Compound & Case & Theory & Remark & Result \\
\hline
atomic argon (one atom) on free-standing pristine ML 1H-WSe$_2$ & in the potential well within the aperture & HSE06-D3(BJ) on r2SCAN+rVV10 geometries & bonds of the sheet break open; new bonds form within the sheet & magnitude of the largest atomic moment opposing the main one, in its PAW sphere 0.50 μB; maximum atomic magnetic moment, absolute value integrated over the PAW sphere 0.50 μB; computed band gap at Γ for a periodic sheet of 81 atoms 1.07 eV \\
one C atom on free-standing monolayer h-BN with a Stone-Wales defect & the relaxed defect's two sides differ, and one is called the upper, where it lands from above & RPBE-D3(0) on r2SCAN+rVV10 geometries & bonds of the sheet break open; the atom heals the defect & magnitude of the largest atomic moment opposing the main one, in its PAW sphere 0.11 μB; maximum atomic magnetic moment, absolute value integrated over the PAW sphere 0.22 μB \\